DFT results

Within HSE06, C hopping between interstitial positions in zinc-blende BAs (path: the lowest for long-range travel, charge 0) (remark: a change of spin could lower the barrier; not checked against measurements) is found to have a lowest eigenvalue of the saddle-point elastic dipole tensor relative to the orientation-averaged ground state (positive for lattice expansion) of -7.7 eV, an intermediate principal component of the activation elastic dipole, saddle point minus orientation-averaged ground state (positive if it expands the crystal) of -4.6 eV and a maximum eigenvalue of the elastic dipole difference P_saddle − ⟨Pgs⟩, with ⟨ ⟩ the average over orientations (positive = expansive) of 13.8 eV. C migration by the interstitial mechanism in zinc-blende InP in F-43m (path: the lowest for long-range travel, charge +2) was studied in PBEsol (remark: a rival form or path lies close; the same calculation in r2SCAN missed its lab check), where its lowest eigenvalue of the saddle-point elastic dipole tensor relative to the orientation-averaged ground state (positive for lattice expansion) equals -6.2 eV, its intermediate principal component of the activation elastic dipole, saddle point minus orientation-averaged ground state (positive if it expands the crystal) equals 0.7 eV and its maximum eigenvalue of the elastic dipole difference P_saddle − ⟨Pgs⟩, with ⟨ ⟩ the average over orientations (positive = expansive) equals 4.8 eV. Within HSE06, Br hopping between interstitial positions in zinc-blende GaAs (path: the lowest for long-range travel, charge +1) (remark: the same calculation in r2SCAN missed its lab check) is found to have a lowest eigenvalue of the saddle-point elastic dipole tensor relative to the orientation-averaged ground state (positive for lattice expansion) of -0.4 eV, an intermediate principal component of the activation elastic dipole, saddle point minus orientation-averaged ground state (positive if it expands the crystal) of 0.0 eV and a maximum eigenvalue of the elastic dipole difference P_saddle − ⟨Pgs⟩, with ⟨ ⟩ the average over orientations (positive = expansive) of 7.1 eV. Within PBEsol, vanadium hopping between interstitial positions in bixbyite In2O3 in Ia-3 (path: the lowest for long-range travel, charge +3) (remark: the supercell may bias an open shell's anisotropy; a doubtful electronic state; not checked against measurements) is found to have a lowest eigenvalue of the saddle-point elastic dipole tensor relative to the orientation-averaged ground state (positive for lattice expansion) of -7.8 eV, an intermediate principal component of the activation elastic dipole, saddle point minus orientation-averaged ground state (positive if it expands the crystal) of 6.7 eV and a maximum eigenvalue of the elastic dipole difference P_saddle − ⟨Pgs⟩, with ⟨ ⟩ the average over orientations (positive = expansive) of 9.8 eV. Within HSE06, Co hopping between interstitial positions in rhombohedral AlLaO3 in R-3c (path: the lowest for long-range travel, charge 0) (remark: rough, as the host's stress is far from linear; a rival form or path lies close; the supercell may bias an open shell's anisotropy; depends on the cell's size; not checked against measurements) is found to have a lowest eigenvalue of the saddle-point elastic dipole tensor relative to the orientation-averaged ground state (positive for lattice expansion) of -0.1 eV, an intermediate principal component of the activation elastic dipole, saddle point minus orientation-averaged ground state (positive if it expands the crystal) of 6.4 eV and a maximum eigenvalue of the elastic dipole difference P_saddle − ⟨Pgs⟩, with ⟨ ⟩ the average over orientations (positive = expansive) of 12.9 eV. Ni migration by the interstitial mechanism in BN in F-43m (path: the lowest for long-range travel, charge +2) was studied in PBEsol (remark: a rival form or path lies close; not checked against measurements), where its lowest eigenvalue of the saddle-point elastic dipole tensor relative to the orientation-averaged ground state (positive for lattice expansion) equals -14.4 eV, its intermediate principal component of the activation elastic dipole, saddle point minus orientation-averaged ground state (positive if it expands the crystal) equals 5.3 eV and its maximum eigenvalue of the elastic dipole difference P_saddle − ⟨Pgs⟩, with ⟨ ⟩ the average over orientations (positive = expansive) equals 22.4 eV. Vacancy-mediated Sn diffusion on the Ca sublattice in fluorite CaF2 (path: the lowest for long-range travel, charge 0) was studied in HSE06 (remark: a rival form or path lies close; not checked against measurements), where its lowest eigenvalue of the saddle-point elastic dipole tensor relative to the orientation-averaged ground state (positive for lattice expansion) equals 1.7 eV, its intermediate principal component of the activation elastic dipole, saddle point minus orientation-averaged ground state (positive if it expands the crystal) equals 10.5 eV and its maximum eigenvalue of the elastic dipole difference P_saddle − ⟨Pgs⟩, with ⟨ ⟩ the average over orientations (positive = expansive) equals 17.0 eV.